Computed values

Formula & Symmetry & System & Functional & Result \\
\hline
orthorhombic CoNi$_{4}$Ag$_{3}$ & Cmmm, #65 & - & hybrid DFT (HSE06) & average DOS within approximately ±0.2 eV of the Fermi level 0.306 states/eV per atom; spin polarization P close to the Fermi level -4.20 %; largest atomic spin magnetic moment 2.056 μ_B \\
B2 PdAl & - & - & MS2 & average DOS within approximately ±0.2 eV of the Fermi level 0.316 states/eV per atom; Fermi-surface average of v$_{F}$ 9.837 10⁵ m/s \\
tetragonal Zr$_{2}$IrNi$_{3}$Si$_{4}$ & P$\bar{4}$m2, #115 & +1% biaxial strain in the (001) plane & DFT (LDA) & average DOS within approximately ±0.2 eV of the Fermi level 0.392 states/eV per atom \\
monoclinic WTaMoRu$_{5}$ & Cm, #8 & - & DFT (LDA) & average DOS within approximately ±0.2 eV of the Fermi level 0.895 states/eV per atom \\
tetragonal Re$_{3}$Ge & I4/mmm, #139 & on the lattice of Mn3Ge & vdW-DF-cx & average DOS within approximately ±0.2 eV of the Fermi level 0.822 states/eV per atom; Fermi-surface average of v$_{F}$ 5.302 10⁵ m/s \\
Co5In2Ni & R3m & -1% biaxial strain in the (10-10) plane & DFT (PBEsol) & average DOS within approximately ±0.2 eV of the Fermi level 1.074 states/eV per atom; spin polarization P close to the Fermi level -64.22 %; largest atomic spin magnetic moment 1.864 μ_B; strain-induced change in total energy 1.761 meV per atom; direction-averaged in-plane stress σ$_{ip}$ (positive for tension) -2.122 GPa \\
cubic Hf$_{4}$BP$_{3}$ & Pm$\bar{3}$m, #221 & - & DFT (r2SCAN) & average DOS within approximately ±0.2 eV of the Fermi level 0.309 states/eV per atom; shear modulus (VRH average) 98.75 GPa; aggregate Young's modulus Y (VRH) 246.1 GPa; single-crystal elastic constant C11 382.5 GPa; single-crystal elastic constant C12 51.04 GPa; single-crystal elastic constant C44 68.87 GPa \\
tetragonal LaNiAs$_{2}$ & P4/nmm, #129 & - & r2SCAN+SOC & average DOS within approximately ±0.2 eV of the Fermi level 0.724 states/eV per atom \\
Co2Cu2GaSb & P-6m2 & - & DFT (PBEsol) & average DOS within approximately ±0.2 eV of the Fermi level 0.747 states/eV per atom \\
Mn2Ta2CSi2 & I4/mmm & - & HSEsol & average DOS within approximately ±0.2 eV of the Fermi level 0.209 states/eV per atom; spin polarization P close to the Fermi level -38.93 %; largest atomic spin magnetic moment 1.611 μ_B \\
CsCl-type CoSi & Pm-3m & - & hybrid DFT (HSE06) & average DOS within approximately ±0.2 eV of the Fermi level 0.096 states/eV per atom; spin polarization P close to the Fermi level 47.21 %; largest atomic spin magnetic moment 1.026 μ_B \\
monoclinic PdTaF$_{6}$ & C2/m, #12 & - & DFT (LDA) & average DOS within approximately ±0.2 eV of the Fermi level 0.845 states/eV per atom \\